Calculations on the (010) facet of InGa₂Sb₃ in No. 20 (9.4 Å slab) with PBEsol+D3(BJ) (remark: doubtful: the cells may differ in a second way, such as a distortion that only some of them made, so their differences needn't come from the stated change) yield an E_vac − EF of 4.17 eV. Calculations on the (100) facet of RhPt₈Al₂ in No. 12 (13.3 Å slab) with HLE17 yield an E_vac − EF of 5.57 eV. With r2SCAN meta-GGA, we obtain for a (100) slab of TiPt₅ (ca. 10 Å thick, outermost platinum exchanged for copper) an E_vac − EF of 4.02 eV. Calculations on the (001) facet of Ag₂ClF₂ in No. 70 (9.5 Å slab) with DFT-LDA yield an E_vac − EF of 6.72 eV. Calculations on the (100) facet of Pt₄CuSn in No. 12 (4.4 Å slab) with r2SCAN meta-GGA yield an E_vac − EF of 5.13 eV. With r2SCAN+D3(BJ), we obtain for an atomically thin sheet of HfZr₂TiTe₈ in No. 10 (2-layer-thick film) an E_vac − EF of 4.96 eV. Calculations on the (100) facet of ZrTiAs in No. 139 (7.5 Å slab) with r2SCAN+SOC yield an E_vac − EF of 3.73 eV. With GGA-PBEsol, we obtain for the (001) facet of Ba₂Cu₄Zn₅ in No. 12 (6.2 Å slab) an E_vac − EF of 3.08 eV. Calculations on the (100) facet of CuGaAl in No. 129 (4.1 Å slab) with r2SCAN meta-GGA (remark: doubtful) yield an E_vac − EF of 4.56 eV. Calculations on the (11-20) surface of Sc2SbTe in R-3m (6.2 Å film) with GGA-PBEsol yield an E_vac − EF of 3.79 eV. Calculations on the (112̄0) facet of LaTiNi₂Ge₂ in No. 164 (6.1 Å slab) with r2SCAN meta-GGA yield an E_vac − EF of 3.79 eV. Calculations on the (010) surface of SnSi3C in Imm2 (5.6 Å film) with HSE06 hybrid DFT yield an E_vac − EF of 4.54 eV. With r2SCAN+SOC, we obtain for the (010) facet of Ta₃V₂Mo₃ in No. 71 (4.5 Å slab) an E_vac − EF of 4.59 eV. With GGA-PBEsol, we obtain for the (010) surface of CuPtSb in Cmce (12.0 Å film) an E_vac − EF of 4.71 eV. With mBEEF, we obtain for the (110) facet of Ti₄MoNi in No. 123 (8.7 Å slab) an E_vac − EF of 4.24 eV. Calculations on the (110) facet of LiMoOsAl in No. 216 (10.6 Å slab) with r2SCAN+SOC yield an E_vac − EF of 4.10 eV. With GGA-PBEsol, we obtain for a (10-10) film of TaAu5 (about 13 Å thick ({11-20} on the underlying hexagonal axes)) an E_vac − EF of 5.27 eV. Calculations on the (110) facet of Sc₃Ir₂Sn in No. 123 (8.8 Å slab) with r2SCAN meta-GGA yield an E_vac − EF of 3.89 eV. With r2SCAN+rVV10, we obtain for an atomically thin sheet of Ti₂PSe₂ in No. 166 (3-layer-thick film) an E_vac − EF of 5.46 eV. With BEEF-vdW, we obtain for the (100) surface of Pt4Cu5Al in P-1 (8.4 Å film) an E_vac − EF of 5.06 eV. Calculations on the (100) facet of La₂Sc₂Ge₂N in No. 139 (10.9 Å slab) with GGA-PBEsol yield an E_vac − EF of 3.07 eV. With HISS, we obtain for the (001) facet of FeAu₄ in No. 139 (9.9 Å slab) an E_vac − EF of 5.02 eV. Calculations on the (100) surface of Ti4FeNi in Cmmm (8.4 Å film) with r2SCAN-L yield an E_vac − EF of 3.92 eV. With GGA-PBEsol, we obtain for the (112̄0) facet of VSnO₂ in No. 166 (4.6 Å slab) an E_vac − EF of 3.79 eV. With HISS, we obtain for the (001) facet of Sc₃Cu in No. 62 (9.0 Å slab) an E_vac − EF of 3.86 eV. Calculations on the (100) facet of BaMnRhP₂ in No. 119 (3.9 Å slab) with SOGGA yield an E_vac − EF of 4.27 eV. Calculations on the (110) surface of Mg2La3In in P4/mmm (5.5 Å film) with MS1 yield an E_vac − EF of 3.28 eV. Calculations on an atomically thin sheet of InSb₂Te₄ with sX-LDA yield an E_vac − EF of 4.87 eV. With HSE06 hybrid DFT, we obtain for the (010) surface of TaAs2 in C2/m (5.1 Å film) an E_vac − EF of 4.59 eV. With GGA-PBEsol, we obtain for the (112̄0) facet of Hf₃O in No. 182 (5.5 Å slab) an E_vac − EF of 3.26 eV. With WC, we obtain for the (110) facet of MnAl₄ in No. 87 (4.4 Å slab) an E_vac − EF of 3.85 eV. Calculations on a (001) film of Pd8Al (about 8 Å thick, with Si for the outermost Al) with HSE06 hybrid DFT yield an E_vac − EF of 5.02 eV.